Simulation summary

Crystal, Symmetry, Case, Method, Energy relative to the unstrained structure [meV/atom], ⟨σ∥⟩ (tension positive) [GPa]
ScInAlN3, I4mm, biaxially strained by +1.5% in the (001) plane, GGA-PBEsol, 4.939, 4.749